DFT results

β-Si3N4(0001) with 6.0 NH2 and 6.0 NH per nm², band of the scissor of NH2 bonded to Hf (mixed with the scissor of NH2 bonded to Hf and Si; 2 modes per cell) at the reacting site after the step N-HfCl2(NH2)* + NH3 → N-HfCl(NH2)2* + HCl (earlier: HfCl4 binds at N-H and loses Cl as HCl, then NH3 replaces the grafted group's Cl with NH2, releasing HCl), 1.5 nm² cell
functional: r2SCAN+rVV10
remark: such values missed their lab check in r2SCAN+rVV10; the product may have lower forms
intensity-weighted average harmonic wavenumber: 1541 1/cm
harmonic wavenumber after deuteration (H → D): 1140 1/cm

clean GaN(10-10), band of the torsion of CH3 bonded to N (one mode per cell) at the reacting site after the step Hf(NMe2)4 → Hf(NMe2)3* + NMe2*, slab model with a cell area of 1.0 nm²
functional: DFT-PBEsol
remark: the product may have lower forms
band position (harmonic approximation): 367 1/cm

Mo(110) with no preadsorbed species, band of the C-C stretch of CH2 bonded to C and two Mo (mixed with the wag of CH2 bonded to C and two Mo; one mode per cell) at the reacting site after the step Et* → CH2=CH2* + H* (earlier: Et is adsorbed alone), slab model with a cell area of 1.1 nm²
functional: r2SCAN+rVV10
remark: such values missed their lab check in r2SCAN+rVV10; the product may have lower forms
band position (harmonic approximation): 958 1/cm

Ru(0001) with no preadsorbed species, band of the skeletal bend at N bonded to two C and two Ru (mixed with the skeletal bend at Ru bonded to N and 9 Ru; the 3rd highest in wavenumber of 3 such; one mode per cell) at the reacting site before the step NMe2* → NMe* + CH3* (earlier: NMe2 is adsorbed alone), slab model with a cell area of 1.0 nm²
functional: rev-vdW-DF2
remark: such values missed their lab check in r2SCAN+rVV10
band position (harmonic approximation): 293 1/cm

a-InGaZnO4 (6.9 OH/nm²), band of the O-H stretch of OH bonded to Ga and Ti (one mode per cell) at the reacting site after the step O-H* + TiCl4 → O-TiCl3* + HCl, slab model with a cell area of 1.2 nm²
functional: rev-vdW-DF2
remark: such values missed their lab check in r2SCAN+rVV10; one small patch, and a learned potential made the glass; the product may have lower forms
band position (harmonic approximation): 3565 1/cm

(101)-oriented alpha-cristobalite SiO2 with 4.9 Q3 Si-OH surface sites per nm², band of the skeletal bend at CH bonded to two C and Ru (2 modes per cell) at the reacting site after the step O-H* + RuCpEt(CO)2 → O-Ru(C5H5)(CO)2* + C2H6, slab model with a cell area of 1.6 nm²
functional: DFT-PBEsol
remark: such values missed their lab check in r2SCAN+rVV10; the product may have lower forms
intensity-weighted average harmonic wavenumber: 601 1/cm

zinc-blende SiGe (space group #216), P replacing Ge (P_{Ge}), an ordered alloy, charge +1, Td symmetry, local vibrational mode: the highest of 2, 3-fold degenerate
functional: RPBE at r2SCAN's lattice
ω_harm (64-site cell, 1 k-point): 424 1/cm

m-ZrO2(-111) surface without adsorbates, band of the C-H stretch of CH3 bonded to N (the higher in wavenumber of 2 such; one mode per cell) at the reacting site after the step SiMe3(NMe2) → SiMe3* + NMe2*, slab model with a cell area of 1.3 nm²
functional: r2SCAN+rVV10
remark: such values missed their lab check in r2SCAN+rVV10; the product may have lower forms
band position (harmonic approximation): 2999 1/cm
anharmonic wavenumber ν̃_anh (Morse approximation): 2868 1/cm
harmonic wavenumber after deuteration (H → D): 2185 1/cm

zinc-blende indium monophosphide (space group #216), vacancy–C defect pair (v_{P}–C_{P}), charge 0, C1 symmetry, local vibrational mode: the highest of 3, mainly a stretch of In-C
functional: RPBE at r2SCAN's lattice
ω_harm (64-site cell, 1 k-point): 562 1/cm

hydroxylated α-Al2O3(0001) with a bridging OH density of 15.3 nm⁻², band of the Al-O stretch of OH bonded to two Al (4 modes per cell) at the reacting site after the step O-H* + MoOCl4 → O-MoOCl3* + HCl, slab model with a cell area of 1.4 nm²
functional: DFT-PBEsol
remark: such values missed their lab check in r2SCAN+rVV10; the product may have lower forms; less sure, as it couples to atoms that were held
intensity-weighted average harmonic wavenumber: 670 1/cm

amorphous HfO2 with 6.7 OH per nm², band of the symmetric Hf-O stretch of O bonded to two Hf (one mode per cell) at the reacting site after the step O-H* + O-HfCl3* → (O)2HfCl2* + HCl (earlier: HfCl4 binds at O-H and loses Cl as HCl), 1.2 nm² cell
functional: rev-vdW-DF2
remark: such values missed their lab check in r2SCAN+rVV10; one small patch, and a learned potential made the glass; the product may have lower forms
band position (harmonic approximation): 598 1/cm

Si(100)-(2×1), with one NH2 and one H on each dimer, and every NH2 on the same side of the row, gain peak (mostly the umbrella of CH3 bonded to C) in the infrared difference spectrum (after less before, reacting groups only, field normal to the surface, 20 cm-1 line width) of the step N-H* + Hf(NEtMe)4 → N-Hf(NEtMe)3* + HNEtMe, 1.2 nm² cell
functional: r2SCAN+rVV10
remark: the product may have lower forms
band position (harmonic approximation): 1375 1/cm

saturated AlN(10-10) with one Al–NH2 bond per topmost Al and one N–H bond per topmost N, band of the rock of NH2 bonded to Hf (2 modes per cell) at the reacting site after the step N-H* + N-Hf(NH2)3* → (N)2Hf(NH2)2* + NH3 (earlier: HfCl4 binds at N-H and loses Cl as HCl, then NH3 replaces the grafted group's Cl with NH2, releasing HCl (three times)), slab model with a cell area of 0.9 nm²
functional: DFT-PBEsol
remark: the product may have lower forms; less sure, as it couples to atoms that were held
intensity-weighted average harmonic wavenumber: 553 1/cm

Ir(111) with no preadsorbed species, band of the in-plane vibration of H bonded to three Ir (the lower in wavenumber of 2 such; one mode per cell) at the reacting site after the step Me* → CH2* + H* (earlier: Me is adsorbed alone), slab model with a cell area of 1.0 nm²
functional: r2SCAN+rVV10
remark: such values missed their lab check in r2SCAN+rVV10; other bonds also changed, which the equation doesn't show; the product may have lower forms
band position (harmonic approximation): 603 1/cm
harmonic wavenumber after deuteration (H → D): 427 1/cm

Al(111) with no preadsorbed species, band of the umbrella of CH3 bonded to Al (one mode per cell) at the reacting site after the step SiMe3* → SiMe2* + Me* (earlier: SiMe3(NMe2) dissociates at its bond to NMe2), slab model with a cell area of 1.1 nm²
functional: rev-vdW-DF2
remark: such values missed their lab check in r2SCAN+rVV10; the product may have lower forms
band position (harmonic approximation): 1156 1/cm

HfZrO4 (hafnium zirconate) (space group #7), O–O defect pair (O_{i}–O_{i}), polar orthorhombic phase, Hf and Zr in alternate (001) planes, charge 0, at a 3-fold site of O, C1 symmetry, local vibrational mode: the 2nd highest of 2, mainly a stretch of O-O
functional: PBEsol at r2SCAN's lattice
remark: its lab check passed, but had no case like this; the structure may be metastable in r2SCAN
harmonic wavenumber ν̃: 899 1/cm